Simulation summary

## interstitial Ag impurity in a-Si:H with hydrogen concentration of 10 at.%, charge: +1, configurational average over supercells
r2SCAN results
remark: not checked against measurements; a learned potential made the glass
diffusion barrier for 10 Å of travel starting at the global-minimum site: 1.16 eV

## AlMe3 adsorbed on chlorinated α-Al2O3(0001), with 5.1 terminal Cl and 5.1 bridging OH per nm², intact molecule, surface coverage 0.73 nm^-2
HSE06-D3//r²SCAN+rVV10 results
remark: not checked against measurements; counts from the monomer, though the vapour can be largely dimers; at best metastable, as a reacted form is lower in r2SCAN+rVV10
adsorption energy (negative if bound): -0.61 eV

## solid phase of SbBr3, molecular crystal, space group Pnma
r²SCAN+rVV10//rev-vdW-DF2 results
remark: the same calculation in rev-vdW-DF2 missed its lab check on differences between like compounds; melting and decomposition are ignored; the crystal's bond lengths may be wrong, to judge by measurements
log10 of the vapor pressure in Pa at 25 °C: 1.1
log10 of the vapor pressure in Pa at 75 °C: 3.0
log10 of the vapor pressure in Pa at 125 °C: 4.3
sublimation temperature T_sub at a vapour pressure of 1 mmHg: 324 K

## an adatom of B on free-standing monolayer 2H-WSe2
rev-vdW-DF2 results
remark: the same atoms are lower as another defect; not checked against measurements
q = 0 formation energy w.r.t. α-B: 4.05 eV